Computed values

r2SCAN + SOC run on CuScHfSe4 [Imma], electrons (remark: The undoped crystal's own electrons and holes change the coefficient by 10 μV/K or more up to 10¹⁹ per cm³ at 300 K, up to 10¹⁹ at 600 K and up to 10²⁰ at 900 K, and the second set's often at heavier doping and lower temperature too. Those values hang on the gap, and on giving electrons and holes the same relaxation time. r2SCAN usually makes a gap too narrow. HSE06 gives these bands a gap of 0.47 eV) finished: maximum S²σ/τ at room temperature = 4.3 ×10¹⁰ W/(m K² s), maximum S²σ/τ at 600 K = 16 ×10¹⁰ W/(m K² s), maximum S²σ/τ at 900 K = 32 ×10¹⁰ W/(m K² s)
HSE06 + SOC run on alpha-tellurium dioxide [P41212], free holes finished: 300 K Seebeck coefficient when doped to 1e+18 carriers per cubic centimeter = 718 μV/K, 300 K Seebeck coefficient when doped to 1e+19 carriers per cubic centimeter = 520 μV/K, 300 K Seebeck coefficient when doped to 1e+20 carriers per cubic centimeter = 323 μV/K, 300 K Seebeck coefficient when doped to 1e+21 carriers per cubic centimeter = 137 μV/K
r2SCAN + SOC run on Ba(OH)2·3H2O [Pnma], free holes (remark: The holes are so heavy that they may hop rather than move in bands, which the calculation assumes) finished: maximum S²σ/τ at room temperature = 7.9 ×10¹⁰ W/(m K² s), maximum S²σ/τ at 600 K = 8.1 ×10¹⁰ W/(m K² s), maximum S²σ/τ at 900 K = 7.5 ×10¹⁰ W/(m K² s)
DFT-r2SCAN run on holmium oxysulfate (Ho2O2(SO4)) [C2/c], T = 600 K finished: κL = 2.3 W/mK, lattice thermal conductivity κ_pure of isotopically pure material = 2.3 W/mK, phonon thermal conductivity κph in grains of size 100 nm = 2.0 W/mK, lattice thermal diffusivity = 0.71 mm²/s, constant-volume volumetric heat capacity ρc_v = 3.18 MJ/(m³ K), Cv-weighted anharmonic phonon linewidth as % of frequency = 3.8
r2SCAN+rVV10 run on BaP3 [P21/c], at 300 K finished: third-order force as a percentage of the second-order force for classical thermal displacements = 20, percent of heat-carrying phonon scattering due to four-phonon processes = 7, percentage contribution of tunneling to thermal conductivity = 7
DFT-r2SCAN run on Na5OsO6 [C2/m] finished: per-axis rms displacement of Na atoms from equilibrium at 0 K = 0.064 Å, per-axis rms displacement of Os atoms from equilibrium at 0 K = 0.028 Å, per-axis rms displacement of O atoms from equilibrium at 0 K = 0.056 Å
r2SCAN+U+rVV10 run on Ni(BF4)2 [C2/c] finished: average vibrational frequency of the nickel atoms = 217 cm⁻¹, average vibrational frequency of the boron atoms = 893 cm⁻¹, average vibrational frequency of the fluorine atoms = 376 cm⁻¹
r2SCAN+rVV10 and r2SCAN run on C3H5N5O3Zn [Cc] finished: Fröhlich coupling constant α for electrons = 4.72, conduction-band polaron binding energy = 240 meV, polaron mass for electrons = 7.6 m_e, hole Fröhlich coupling constant = 10.8, average energy of the polar longitudinal-optic modes = 47 meV
r2SCAN + SOC run on strontium yttrium oxide (SrY2O4) [Cmcm], conduction electrons finished: maximum S²σ/τ at room temperature = 4.2 ×10¹⁰ W/(m K² s), maximum S²σ/τ at 600 K = 11 ×10¹⁰ W/(m K² s), maximum S²σ/τ at 900 K = 21 ×10¹⁰ W/(m K² s)
r2SCAN+U run on SrNi3(CO3)4 [R32], T = 300 K finished: 50% quantile of the κL-weighted phonon frequency distribution for a 100 nm grain size = 86 cm⁻¹, 90% quantile of the κL-weighted phonon frequency distribution for a 100 nm grain size = 199 cm⁻¹
DFT-r2SCAN run on Zn2MnAl3S8 [R-3m], T = 300 K (remark: metallic, and in good metals electrons carry most of the heat; the lattice part leaves out scattering by electrons, so may be too high) finished: κL = 8.7 W/mK, lattice thermal conductivity κ_pure of isotopically pure material = 8.8 W/mK, phonon thermal conductivity κph in grains of size 100 nm = 4.8 W/mK, lattice thermal diffusivity = 4.3 mm²/s, constant-volume volumetric heat capacity ρc_v = 2.02 MJ/(m³ K), Cv-weighted anharmonic phonon linewidth as % of frequency = 1.7
r2SCAN + SOC run on tetragonal scheelite bismuth vanadate, conduction electrons finished: 900 K Seebeck coefficient when doped to 1e+18 carriers per cubic centimeter = -780 μV/K, 900 K Seebeck coefficient when doped to 1e+19 carriers per cubic centimeter = -582 μV/K, 900 K Seebeck coefficient when doped to 1e+20 carriers per cubic centimeter = -384 μV/K, 900 K Seebeck coefficient when doped to 1e+21 carriers per cubic centimeter = -187 μV/K